Computed values

| compound | case | method | nearest-neighbour Ni–O distance, charge state +3 [angstrom] | Ni dopant offset from the lattice site at q = +3 [angstrom] | nearest-neighbour Ni–O distance, charge state +2 [angstrom] | Ni dopant offset from the lattice site at q = +2 [angstrom] | nearest-neighbour Ni–O distance, charge state +1 [angstrom] | Ni dopant offset from the lattice site at q = +1 [angstrom] |
|---|---|---|---|---|---|---|---|---|
| ferroelectric LiNbO3 | Ni incorporated on the Li sublattice (NiLi) | HSE06 | 1.85 | 0.31 | 1.88 | 0.26 | 2.07 | 0.17 |